First-principles data

La3MoAs5 (space group P4bm)
functional: r²SCAN+rVV10
density: 6.54 g/cm³
energy above competing phases: 97 meV/atom
cohesive energy: 5.00 eV/atom
states at Fermi level: 0.27 per eV per atom